gas-phase reaction TiF(NMe2)3 → Ti(NMe2)3 + F | ωB97M(2)//PBE0-D3(BJ) | ΔH$_{diss}$(298 K) of the bond 620.7 kJ/mol
gas-phase reaction TaBr$_5$ + HCOOH → Ta(HCOO)Br$_4$ + HBr | ωB97X-D3(BJ) | molar activation entropy from infinitely separated reactants along the singlet reaction path at 1 bar and 298 K -151.8 J/(mol K) | zero-point energy of the singlet transition state relative to the separated reactants -9.1 kJ/mol
β-trisilicon tetranitride, (V$_\text{N}$ + P$_\text{Si}$) complex, charge +1, spin 1/2, on the N site with 3 Si at a mean 1.74 Å, about C1 symmetry, nucleus: P with 3 N at 1.68 Å, part of the defect and with the most spin | r²SCAN on HSE06 geometries (remark: this charge is never the stable one; the isotropic part lacks core polarization) | isotropic hfcc a(³¹P) 1702 MHz | ³¹P dipolar HFC A$_{dip}$ (A∥ = A$_{iso}$ + 2A_dip) 109 MHz
the aqueous cleavage of the Si-O bond of SiF3-OSi(OH)3 (a cluster model of SiO2) by OH⁻, 3 further explicit waters, etchant at 1 mol/L, associative path | ωB97M-V/SMD//B3LYP-D4 (remark: this method missed its lab check) | effective activation Gibbs energy at 25 °C (maximum rise above the lowest preceding minimum, reactants included) 69.9 kJ/mol | log10 of the Eyring rate constant per bond (s⁻¹) at 25 °C and 1 M etchant 0.5
the gas-phase reaction Zn(acac)2(py) → Zn(acac)2 + pyridine, acac: acetylacetonato, py: pyridine | ωB97M-V//PBE0-D3(BJ) (remark: not checked against measurements) | ΔH$_{diss}$(298 K) of the bond 45.3 kJ/mol | Gibbs free energy of reaction at 298 K and 1 bar -1 kJ/mol | Gibbs free energy of reaction at 500 K and 1 bar -34 kJ/mol | Gibbs free energy of reaction at 700 K and 1 bar -68 kJ/mol
S substituting for Cu at the coincidence interface of Al-terminated θ-CuAl2(001) with two sheets of graphene, one solute atom per 1.08 nm², matched at 3:20 surface cells, rotated by 15°, graphene strained by 3.5% and -0.4% | r²SCAN+rVV10 (remark: not checked against measurements; an idealized interface, with no sites tried inside the graphene) | energy to move a solute from a substitutional site in bulk CuAl$_2$ to the CuAl$_2$ fracture surface (negative if bound) -2.10 eV
CsCl-type LiAg (Pm-3m), averaged over orientations, single crystal with fully diffuse surfaces | r²SCAN + a Boltzmann size-effect model (remark: not checked against measurements; its bulk resistivity comes from a calculation that missed its lab check) | electrical resistivity as a 5 nm thin film at 295 K 17.3 micro-ohm cm | electrical resistivity as a 10 nm thin film at 295 K 12.6 micro-ohm cm | electrical resistivity as a 20 nm thin film at 295 K 10.1 micro-ohm cm | electrical resistivity as a 50 nm thin film at 295 K 8.47 micro-ohm cm
gas-phase reaction Zn(NMe2) → Zn + NMe2 | ωB97M(2)//PBE0-D3(BJ) (remark: not checked against measurements) | ΔH$_{diss}$(298 K) of the bond 48.8 kJ/mol
bare Pt(111) slab, tetrakis(dimethylamido)hafnium adsorbed on a full inhibitor layer of 3-hexyne (bound by hexyne → C6H9* + ½ H2; 3.0 per nm²), 1.67 nm² cell, gas at 10 Pa | transition-state theory on optB88-vdW//r²SCAN+rVV10 (remark: not checked against measurements; with estimated vibrations) | log10(θ) at adsorption-desorption equilibrium for the intact molecule, 250 °C, reactions ignored -6.9
gas-phase reaction CoCp(CO)2 + SiCl(OSiH3)3 → CoCl(CO)2 + Si(OSiH3)3(cyclo[CHCHCHCHCH]), second reactant: a molecular model of a chloride; surface modeled: silica | r²SCAN-D4//ωB97X-D3(BJ) (remark: not checked against measurements) | enthalpy barrier at 298 K with respect to the free reactants on the singlet potential energy surface 183.5 kJ/mol
CF$_3$⁺ + HOCO + 2e⁻ channel in electron ionization of gas-phase CF$_3$COOH, parent molecule: trifluoroacetic acid | B2GP-PLYP-D3(BJ)//ωB97X-D3(BJ) (remark: this method's mean absolute error is over its lab check's limit) | thermochemical reaction threshold ΔE(0 K) 12.82 eV
PCl$_3$ adsorbed on the clean anatase TiO$_2$(101) surface, coverage 0.86 per nm², intact | RPBE-D3//r²SCAN+rVV10 (remark: not checked against measurements; at best metastable, as a reacted form is lower in r2SCAN+rVV10) | E$_{ads}$ (negative for stable adsorption) -0.54 eV